DFT results

Within r2SCAN meta-GGA, hexagonal Ti4In3 (P6/mmm, No. 191) is found to have an E_f of -0.1 eV atom⁻¹. ZrPdSn (F-43m) was studied in HSE06 hybrid DFT (remark: without LO-TO splitting), where its highest optical phonon frequency at Γ equals 198 cm-1. rhombohedral CsAuF6 (R-3m, No. 166) ((0001) biaxial strain, ε = -0.5%) was studied in SCAN+rVV10, where its elastic strain energy equals 0.480 meV/atom and its average in-plane stress (σ_xx + σ_yy)/2 (tensile > 0) equals -0.322 GPa. Within optB88-vdW, tetragonal Ge3Si2 (I41/amd, No. 141) is found to have a lowest optical-branch frequency at the BZ center (negative for an imaginary mode) of 64.99 cm-1.